First-principles data

Formula & Space group & Theory & Result \\
\hline
NSe2 & No. 1 & r2SCAN+rVV10 shifted to the HSE06 gap & 589 nm refractive index for polarization 31° off the c-axis 2.17; index of refraction at 12° to the a-axis for a wavelength of 589 nm 2.58; RI at 589 nm (vibration direction 3° from b) 3.12 \\
Zr3Sr4O10 & No. 139 & r2SCAN shifted to the HSE06 gap & zero-frequency electronic refractive index 1.94; ion-clamped dielectric constant 3.77; n(589 nm) 1.98; optical birefringence (λ → ∞) 0.020; birefringence Δn at 589 nm 0.021; νd 38 \\